DFT results

Formula & Symmetry & Method & Hole mass (harmonic mean over directions) [m_e] \\
\hline
ScNbO4 & P-4m2 & SCAN & 1.270 \\